According to rev-vdW-DF2, the dissociation of adsorbed MoO2Cl2 into adsorbed MoO2Cl and Cl on Al-precovered Mo(321) (5.4 Al atoms per nm²) (surface cell area 1.11 nm²) (remark: this method missed its lab check on clean surfaces' barriers) has an energy of the transition state relative to the gas-phase reactant of -4.73 eV.
At the optB88-vdW//rev-vdW-DF2 level, transfer of a CH3CH(CH2)CH3 ligand from adsorbed Al(CH3CH(CH2)CH3)2(Cp) to the Al-terminated Ni2Al3(10-11) surface, leaving Al(CH3CH(CH2)CH3)(Cp)* (remark: the same calculation in rev-vdW-DF2 missed its lab check) shows an energy of the transition state relative to the gas-phase reactant of -1.66 eV.
According to rev-vdW-DF2, the reaction Ru(acac)2(CO)2* → Ru(CH3C(O)CC(CH3)O)(acac)(CO)2* + H* on Al-terminated RuAl(100) precovered with 1.9 acac per nm² (1.61 nm² cell, acac: acetylacetonate) (remark: this method missed its lab check on clean surfaces' barriers; any barrier to entering the layer is left out) has an energy of the transition state relative to the gas-phase reactant of -3.22 eV.
According to RPBE//rev-vdW-DF2, the reaction AlI3* → AlI2* + I* on Al/Sc-terminated Al3Sc(111) precovered with 2.5 (MeCp) per nm² (2.03 nm² cell) (remark: the surface itself rearranges; may include a further rebuilding of the surface) has an energy of the transition state relative to the gas-phase reactant of 0.48 eV.
According to optB88-vdW//rev-vdW-DF2, the reaction Ir(cod)(Cp)* → Ir(cyclo[CCHCHCHCH])(cod)* + H* on Ir(111) precovered with 5.6 CO per nm² (1.61 nm² cell, cod: 1,5-cyclooctadiene) (remark: the same calculation in rev-vdW-DF2 missed its lab check on clean surfaces' barriers; the barrier may be too low, as DFT didn't follow the whole path; any barrier to entering the layer is left out) has an energy of the transition state relative to the gas-phase reactant of -1.30 eV.
According to RPBE//rev-vdW-DF2, cyclo[C(CH3)CH2CH2CH2CH]* → cyclo[C(CH3)CH2CH2CHCH]* + H* on the Al-terminated D0_23-ZrAl3(110) surface has an energy of the transition state relative to the gas-phase reactant of 1.28 eV.
According to r2SCAN+rVV10//rev-vdW-DF2, the reaction SiH3N(CH3)2* → N(CH3)2* + SiH3* on Si-terminated tetragonal WSi2(112) precovered with 6.4 Br per nm² (surface cell area 1.24 nm²) (remark: the same calculation in rev-vdW-DF2 missed its lab check on clean surfaces' barriers; the layer has a lower arrangement that the search missed; the surface itself rearranges) has an energy of the transition state relative to the gas-phase reactant of 1.31 eV.
According to r2SCAN+rVV10//rev-vdW-DF2, Ti(CH3)Cl3_ad → TiCl3_ad + CH3_ad on Ti-precovered Al3Ti(110) (Al-term., 17.9 Ti_ad/nm²) (surface cell area 1.4 nm²) (remark: the same calculation in rev-vdW-DF2 missed its lab check on clean surfaces' barriers; the saddle has no imaginary mode on a rigid slab; the surface itself rearranges; may include the slab's own magnetism) has an energy of the transition state relative to the gas-phase reactant of -6.49 eV.
According to rev-vdW-DF2, SiH2I2* ⟶ SiHI2* + H* on a 5.1 nm⁻² F-precovered, Si-terminated IrSi(011) surface (b < a < c) (surface cell area 1.57 nm²) (remark: this method missed its lab check on clean surfaces' barriers; any barrier to entering the layer is left out; the saddle is mainly another motion than the bond's breaking) has an energy of the transition state relative to the gas-phase reactant of -0.80 eV.
At the optB88-vdW//rev-vdW-DF2 level, RuCl2(CO)3(ads) → RuCl(CO)3(ads) + Cl(ads) over Cl-precovered (5.1 per nm²) Ru/Si-terminated RuSi(110) of the CsCl type (surface cell area 0.97 nm²) (remark: the same calculation in rev-vdW-DF2 missed its lab check on clean surfaces' barriers; the surface itself rearranges; the layer rearranges into a higher form than its reference, and a lower one may exist) shows an energy of the transition state relative to the gas-phase reactant of -1.95 eV and an energy of the transition state less that on the clean surface, both relative to the gas of 0.87 eV.
At the rev-vdW-DF2 level, (CH3)2NNH2* → N(CH3)2* + NH2* on CH2CHCH2/Rh(111) (CH2CHCH2 precoverage = 3.0 nm⁻²) (surface cell area 1.01 nm²) (remark: this method missed its lab check on clean surfaces' barriers; any barrier to entering the layer is left out) shows an energy of the transition state relative to the gas-phase reactant of -0.48 eV.
According to RPBE//rev-vdW-DF2, the reaction (CH3)2NNH2* → CH3N(CH2)NH2* + H* on Ru(0001) precovered with 1.9 (MeCp) per nm² (1.59 nm² cell) (remark: any barrier to entering the layer is left out) has an energy of the transition state relative to the gas-phase reactant of 0.97 eV.
According to rev-vdW-DF2, SiHCl3(ads) → SiCl3(ads) + H(ads) on TiSi2(111) (C54 phase, Si termination, F precoverage 13.2 nm⁻²) (surface cell area 1.36 nm²) (remark: this method missed its lab check on clean surfaces' barriers; the barrier may be too high, as the path starts above the reactants' lowest state; the surface itself rearranges; counts from the reactant's rearranged layer; the top may be too high, as its layer is in a higher form than the reactant's; the search may have missed a lower arrangement of the layer; may include a further rebuilding of the surface; the layer is metastable) has an energy of the transition state relative to the gas-phase reactant of 1.82 eV.
At the RPBE//rev-vdW-DF2 level, Co(CO)3(NO)* ⟶ Co(CO)3* + NO* on Co/Si-terminated CoSi(100) with a CO areal density of 3.4 per nm² (surface cell area 1.17 nm²) (remark: the barrier may be too high, as the path starts above the reactants' lowest state) shows an energy of the transition state relative to the gas-phase reactant of 0.29 eV.
At the RPBE//rev-vdW-DF2 level, F elimination from adsorbed SiCl2F2 to adsorbed SiCl2F on Si-terminated ZrSi2(021) (lattice axes c < a < b) (remark: DFT didn't follow the whole path) shows an energy of the transition state relative to the gas-phase reactant of 1.09 eV.
At the RPBE//rev-vdW-DF2 level, the reaction RhCl(CO)2* → Rh(CO)2* + Cl* on Si-terminated MnP-type RhSi(011) (axes b < a < c) precovered with 7.6 Cl per nm² (1.58 nm² cell) (remark: the layer rearranges into a higher form than its reference, and a lower one may exist; any barrier to entering the layer is left out; the top lies below the separated reactants or products) shows an energy of the transition state relative to the gas-phase reactant of 0.64 eV.
At the r2SCAN+rVV10//rev-vdW-DF2 level, the reaction Ni(dmap)2* → Ni(dmap)* + dmap* on Ni/Si-terminated NiSi(111) precovered with 3.9 CH3 per nm² (1.54 nm² cell, dmap: 1-dimethylamino-2-propoxide) (remark: the same calculation in rev-vdW-DF2 missed its lab check on clean surfaces' barriers; the barrier may be far too high, as the path may not begin at the reactant's lowest pose; the saddle has no imaginary mode on a rigid slab; the layer rearranges into a higher form than its reference, and a lower one may exist; DFT didn't follow the whole path) shows an energy of the transition state relative to the gas-phase reactant of -0.40 eV.
According to r2SCAN+rVV10//rev-vdW-DF2, the reaction SiH3N(CH3)2* → N(CH3)2* + SiH3* on Si-terminated TaSi2(10-12) precovered with 7.9 CH3O per nm² (1.53 nm² cell) (remark: the same calculation in rev-vdW-DF2 missed its lab check on clean surfaces' barriers; the layer has a lower arrangement that the search missed; the surface itself rearranges; counts from the reactant's rearranged layer; the top may be too high, as its layer is in a higher form than the reactant's; the search may have missed a lower arrangement of the layer; may include a further rebuilding of the surface; only an estimate, as no saddle converged) has an energy of the transition state relative to the gas-phase reactant of 0.73 eV.
At the rev-vdW-DF2 level, the splitting of surface-bound SiH4 into adsorbed SiH3 and one hydrogen adatom on the silicon-terminated (10-12) face of NbSi2 precovered with 5.2 iodine atoms per square nanometer (surface cell area 1.53 nm²) (remark: this method missed its lab check on clean surfaces' barriers; the surface itself rearranges; the layer rearranges into a higher form than its reference, and a lower one may exist) shows an energy of the transition state relative to the gas-phase reactant of -0.17 eV and an energy of the transition state less that on the clean surface, both relative to the gas of 0.66 eV.
At the RPBE//rev-vdW-DF2 level, the reaction MoO2Cl2* → MoO2Cl* + Cl* on Si-terminated tetragonal MoSi2(112) precovered with 4.0 N(CH3)2 per nm² (surface cell area 1.24 nm²) (remark: the saddle has no imaginary mode on a rigid slab; the surface itself rearranges; any barrier to entering the layer is left out) shows an energy of the transition state relative to the gas-phase reactant of 0.08 eV.
At the RPBE//rev-vdW-DF2 level, the elementary step Si3H8* → SiH3SiHSiH3* + H* on δ-phase Ni2Si(100) in the b < a < c axis setting (Ni termination) with Si pre-adsorbed at 13.4 per nm² (surface cell area 1.05 nm²) shows an energy of the transition state relative to the gas-phase reactant of 0.84 eV.
According to RPBE//rev-vdW-DF2, the reaction SiFI3* → SiFI2* + I* on Co/Si-terminated CoSi2(110) has an energy of the transition state relative to the gas-phase reactant of 0.48 eV.
According to r2SCAN+rVV10//rev-vdW-DF2, the splitting of surface-bound AlH(CH3)2 into adsorbed Al(CH3)2 and one hydrogen adatom on the aluminum-terminated (110) face of Al3Ta precovered with 7.2 bromine atoms per square nanometer (surface cell area 1.4 nm²) (remark: the same calculation in rev-vdW-DF2 missed its lab check on clean surfaces' barriers; the layer has a lower arrangement that the search missed; the barrier may be too high, as the path starts above the reactants' lowest state; the saddle has no imaginary mode on a rigid slab; the surface itself rearranges; counts from the reactant's rearranged layer; the top may be too high, as its layer is in a higher form than the reactant's; may include a further rebuilding of the surface; any barrier to entering the layer is left out) has an energy of the transition state relative to the gas-phase reactant of -0.19 eV.
At the RPBE//rev-vdW-DF2 level, the reaction Al(CH3)2Cl* → Al(CH3)2* + Cl* on Al-terminated γ-TiAl(110) precovered with 4.4 N(CH3)2 per nm² (surface cell area 1.37 nm²) (remark: the saddle has no imaginary mode on a rigid slab; the layer rearranges into a higher form than its reference, and a lower one may exist) shows an energy of the transition state relative to the gas-phase reactant of 2.04 eV.
According to optB88-vdW//rev-vdW-DF2, the reaction C2H2* → 2 CH* on Si-terminated Mo3Si(110) precovered with 11.8 N per nm² (surface cell area 1.35 nm²) (remark: the same calculation in rev-vdW-DF2 missed its lab check on clean surfaces' barriers; the layer has a lower arrangement that the search missed; the surface itself rearranges; the layer rearranges into a lower form than its reference; may include a further rebuilding of the surface; any barrier to entering the layer is left out) has an energy of the transition state relative to the gas-phase reactant of -0.89 eV.
According to optB88-vdW//rev-vdW-DF2, the reaction Cu(Me-amd)* → Cu* + Me-amd* on Al-terminated θ-CuAl2(001) precovered with 6.8 CH3 per nm² (1.46 nm² cell, Me-amd: N,N'-dimethylacetamidinate) (remark: the same calculation in rev-vdW-DF2 missed its lab check on clean surfaces' barriers; the saddle has no imaginary mode on a rigid slab; the surface itself rearranges; the layer rearranges into a higher form than its reference, and a lower one may exist) has an energy of the transition state relative to the gas-phase reactant of -3.39 eV.
According to rev-vdW-DF2, Al(C2H5)3* ⟶ Al(C2H5)2* + C2H5* on Al/Rh-terminated RhAl(110) with a PF3 areal density of 3.0 per nm² (surface cell area 1.01 nm²) (remark: this method missed its lab check on clean surfaces' barriers; the layer rearranges into a higher form than its reference, and a lower one may exist) has an energy of the transition state relative to the gas-phase reactant of -0.77 eV and an energy of the transition state less that on the clean surface, both relative to the gas of 0.73 eV.